DFT results

When a bilayer of α-In2Se3-type Ga2Te3 (fourfold side up) on α-In2Se3-type Ga2Te3 (fourfold side down) in AbBcA CaBbC stacking (registry given bottom first, anions in caps) is calculated with rev-vdW-DF2 (remark: not checked against measurements; rough, as the gap is nearly or fully closed; a layer's own planes slip at some shifts, so it may keep its form only by symmetry; sensitive to the choice of valence shells), the vdW gap d_vdW (atomic plane to atomic plane) is 3.159 Å.